Calculated properties

Task: estimate the MACE-MPA-0 (machine-learned potential) result for hafnium vanadium hydride (HfVH3) in Cmcm.
Answer: shear modulus (Hill average) 28.82 GPa and Young's modulus (Hill average) 80.86 GPa

Q: What does PET-OMat-S (machine-learned potential) give for ZnIn2S4 in Ama2?
A: The shear modulus (Hill average) is 18.67 GPa, the Young's modulus (Hill average) is 46.95 GPa, the highest zone-centre vibration of the computed cell is 317.4 cm⁻¹, the energy relative to the I-4 order is 12.57 meV/atom, the Poisson's ratio (Hill average) is 0.257 and the longitudinal speed of sound in a polycrystal is 3.774 km/s.

Q: What does MACE-MPA-0 (machine-learned potential) give for cadmium copper aluminum oxide (CdCuAl4O8) in F-43m?
A: The shear modulus (Hill average) is 67.61 GPa, the Young's modulus (Hill average) is 178.8 GPa, the elastic constant C11 is 219.8 GPa, the elastic constant C12 is 141.9 GPa and the elastic constant C44 is 97.77 GPa.

Task: estimate the SevenNet-0 (machine-learned potential) result for NbOS in Cmmm.
Answer: shear modulus (Hill average) 50.92 GPa and Young's modulus (Hill average) 138.6 GPa